DFT results

| formula | system | theory | remark | minimum adsorbate–surface C–Ir distance [Å] | minimum adsorbate–surface I–Ir distance [Å] | C–H bond distance in the adsorbate [Å] | C-C bond length of the adsorbed species [Å] | C–I bond distance in the adsorbate [Å] |
|---|---|---|---|---|---|---|---|---|
| CH<sub>3</sub>CHI(ads) on CO-precovered Ir(111) with a CO areal density of 7.8 × 10^14 cm⁻² | lateral cell area: 1.03 nm² | rev-vdW-DF2 | the layer rearranges into a higher form than its reference, and a lower one may exist; an adsorbed state may be short-lived | 2.05 | 2.72 | 1.10 | 1.50 | 2.29 |